DFT results

With PBEsol, we obtain for wurtzite Zn0.67Mg0.33O with Ga on 8.33% of the cation sites and compensating vacancies on 4.17% of the cation sites (stress-free, one quasi-random Zn26Mg16Ga4O48 cell) (remark: not checked against measurements) a longitudinal bulk acoustic wave velocity along the c axis, open circuit of 6.18 km s⁻¹.

Calculations on lithium- and yttrium-codoped wurtzite ZnO, with 8.33% and 8.33% of cation sites occupied, respectively (zero external stress, random alloy modelled by one Zn40Li4Y4O48 SQS) with r2SCAN+rVV10 (remark: not checked against measurements) yield a longitudinal bulk acoustic wave velocity along the c axis, open circuit of 5.87 km s⁻¹.

Calculations on cation-deficient wurtzite Zn0.67Mg0.33O with 2.08% of cation sites vacant to compensate Ga on 4.17% of cation sites (zero external stress, random alloy modelled by one Zn29Mg16Ga2O48 SQS) with HSE06 (remark: not checked against measurements) yield a longitudinal bulk acoustic wave velocity along the c axis, open circuit of 6.67 km s⁻¹.

Calculations on cation-deficient wurtzite Zn0.67Mg0.33O with 2.08% of cation sites vacant to compensate La on 4.17% of cation sites (zero external stress, random alloy modelled by one Zn29Mg16La2O48 SQS) with LDA (remark: not checked against measurements) yield a longitudinal bulk acoustic wave velocity along the c axis, open circuit of 6.39 km s⁻¹.

Calculations on w-ZnO with Na at 8.33% of the metal sites and charge-balancing vacancies at 4.17% of the O sites (zero external stress, random alloy modelled by one Zn44Na4O46 SQS) with r2SCAN+rVV10 (remark: not checked against measurements) yield a longitudinal bulk acoustic wave velocity along the c axis, open circuit of 6.01 km s⁻¹.

Calculations on wurtzite ZnO with S on 8.33% of the anion sites (stress-free, Zn48O44S4 cell) with LDA (remark: not checked against measurements) yield a longitudinal bulk acoustic wave velocity along the c axis, open circuit of 6.54 km s⁻¹.

Calculations on Ca-doped wurtzite ZnS with Ca on 41.7% of cation sites (zero external stress, random alloy modelled by one Zn28Ca20S48 SQS) with HSE06 (remark: not checked against measurements) yield a longitudinal bulk acoustic wave velocity along the c axis, open circuit of 4.80 km s⁻¹.